First-principles data

Crystal & System & Theory & Remark & Segregation energy from its most stable site in bulk Ru (negative if bound) [eV] \\
\hline
grain-boundary diffusion of Cu along the (11-22)[1-100] symmetric tilt boundary of hcp Ru & - & r²SCAN & this method missed its lab check & -0.25 \\
Cu diffusion along the coincidence interface of Ru(0001) with Si-terminated 3C-SiC(111) & matched at 4:3 surface cells, rotated by 30°, SiC strained by 1.4% and 1.4% & RPBE & the same calculation in r2SCAN missed its lab check; an idealized interface; metastable, as the host can rebuild around the defect & -0.68 \\
scandium interfacial diffusion at the coincidence-lattice interface of Ru(0001) against Ti-terminated TiN(111) & commensurate 16:13 interface supercell, rotated 13.9°, TiN strained 0.3%/0.3% & RPBE & the same calculation in r2SCAN missed its lab check; an idealized interface & -0.31 \\